Computed values

Compound & Space group & Case & Method & Remark & Result \\
\hline
orthorhombic GaRu$_2$Y$_5$ & Fmmm, #69 & Al substitutional on Ga (AlGa), 1 in 4 & HSE & - & mean density of states in a window of roughly ±0.4 eV centred on E$_F$ 0.597 states/eV per atom \\
cubic nickel disilicide & Fm$\bar{3}$m, #225 & W substitutional on Ni (WNi), 1 in 16 & r²SCAN & doubtful & mean density of states in a window of roughly ±0.4 eV centred on E$_F$ 0.275 states/eV per atom \\
monoclinic MoTa$_2$ & C2/m, #12 & - & r²SCAN & - & mean density of states in a window of roughly ±0.4 eV centred on E$_F$ 0.823 states/eV per atom \\
Ge7Si5C2 & R3m & neutral C interstitial, 42-atom cell & vdW-DF3-opt2 & - & mean density of states in a window of roughly ±0.4 eV centred on E$_F$ 0.174 states/eV per atom \\
Mg2RhAl3 & R-3m & Ru substituting for Rh, 1 in 4 & r²SCAN+rVV10 & - & mean density of states in a window of roughly ±0.4 eV centred on E$_F$ 0.340 states/eV per atom \\
monoclinic ordered In$_{0.75}$Ga$_{0.25}$P$_{0.5}$Sb$_{0.5}$ & Pm, #6 & Cd substitutional on In (CdIn) (site 1 of 3), 1 in 12 & GGA-PBEsol & - & mean density of states in a window of roughly ±0.4 eV centred on E$_F$ 0.138 states/eV per atom \\
trigonal Ga$_2$Ge$_2$La & P$\bar{3}$m1, #164 & - & r²SCAN & - & mean density of states in a window of roughly ±0.4 eV centred on E$_F$ 0.318 states/eV per atom \\
hexagonal Al$_5$W & P6$_3$22, #182 & - & r²SCAN+rVV10 & - & mean density of states in a window of roughly ±0.4 eV centred on E$_F$ 0.163 states/eV per atom \\
tetragonal Cu$_4$Sc$_3$Y & P4/mmm, #123 & neutral antisite Y on the Sc sublattice (YSc) (site 1 of 3), 32-atom cell & HSE & - & mean density of states in a window of roughly ±0.4 eV centred on E$_F$ 0.536 states/eV per atom \\
cubic Ir$_3$Nb & Pm$\bar{3}$m, #221 & Zn substitutional on Nb (ZnNb), 1 in 8 & r²SCAN+D3(BJ) & - & mean density of states in a window of roughly ±0.4 eV centred on E$_F$ 0.476 states/eV per atom \\
hexagonal CaLa$_3$Te$_4$ & P6$_3$/mmc, #194 & Se substitutional on Te (SeTe) (next to 3 Ca and 3 La), 12.5% Se & HSE03 & - & mean density of states in a window of roughly ±0.4 eV centred on E$_F$ 0.466 states/eV per atom \\
Ruddlesden–Popper NaO$_4$PrTi & - & - & r²SCAN+SOC & - & mean density of states in a window of roughly ±0.4 eV centred on E$_F$ 0.406 states/eV per atom; largest on-site spin moment 1.829 Bohr magnetons; maximum magnitude of the site-projected orbital moment 0.686 Bohr magnetons \\
orthorhombic AlGaMn & Amm2, #38 & - & GGA-PBEsol & - & mean density of states in a window of roughly ±0.4 eV centred on E$_F$ 0.566 states/eV per atom; spin polarization P close to the Fermi level 1.05 %; largest on-site spin moment 1.370 Bohr magnetons \\
trigonal N$_3$TiVZr & P3m1, #156 & S substitutional on N ($\mathrm{S_{N}}$) (next to 3 Ti and 3 V), 1 in 12 & r²SCAN & - & mean density of states in a window of roughly ±0.4 eV centred on E$_F$ 0.436 states/eV per atom \\
monoclinic ordered PtS$_{0.25}$Se$_{1.25}$Te$_{0.5}$ & Pm, #6 & - & r²SCAN+rVV10 & doubtful & mean density of states in a window of roughly ±0.4 eV centred on E$_F$ 0.254 states/eV per atom \\
Nb2Ge & I4/mcm & Hf substituting for Nb, 1 in 16 & GGA-PBEsol & - & mean density of states in a window of roughly ±0.4 eV centred on E$_F$ 0.699 states/eV per atom \\
Ta4AlC3 & P63/mmc & Cd substituting for Al, 25% Cd & optB86b-vdW & - & mean density of states in a window of roughly ±0.4 eV centred on E$_F$ 0.291 states/eV per atom \\
SrCaAg2 & Pmma & neutral Ag vacancy (next to 2 Ag, 6 Ca and 1 Sr), 32-atom cell & r²SCAN & - & mean density of states in a window of roughly ±0.4 eV centred on E$_F$ 0.567 states/eV per atom \\
CsCl-type YbZn & - & Au substitutional on Zn (AuZn), 1 in 16 & HSE12s & doubtful & mean density of states in a window of roughly ±0.4 eV centred on E$_F$ 0.493 states/eV per atom \\
tetragonal Al$_2$MnPdPt$_2$Ti$_2$ & P$\bar{4}$m2, #115 & neutral antisite Pt on the Pd sublattice (PtPd), 32-atom cell & r²SCAN & - & mean density of states in a window of roughly ±0.4 eV centred on E$_F$ 0.482 states/eV per atom \\
orthorhombic Al$_5$Co$_6$Ge & Cmmm, #65 & - & r²SCAN & - & mean density of states in a window of roughly ±0.4 eV centred on E$_F$ 0.405 states/eV per atom; spin polarization P close to the Fermi level 47.86 %; largest on-site spin moment 0.537 Bohr magnetons \\
tetragonal Si$_2$Ta$_2$Ti & P4/mbm, #127 & - & r²SCAN+SOC & - & mean density of states in a window of roughly ±0.4 eV centred on E$_F$ 0.313 states/eV per atom \\
orthorhombic CuEuGa$_2$Zn & I2$_1$2$_1$2$_1$, #24 & - & HISS & - & mean density of states in a window of roughly ±0.4 eV centred on E$_F$ 0.354 states/eV per atom; spin polarization P close to the Fermi level -1.93 %; largest on-site spin moment 6.960 Bohr magnetons \\
tetragonal Au$_2$Ti & I4/mmm, #139 & Sn substitutional on Ti (SnTi), 11.1% Sn & r²SCAN & - & mean density of states in a window of roughly ±0.4 eV centred on E$_F$ 0.528 states/eV per atom; spin polarization P close to the Fermi level 38.63 %; total spin moment per cell 4.593 Bohr magnetons; largest on-site spin moment 0.560 Bohr magnetons \\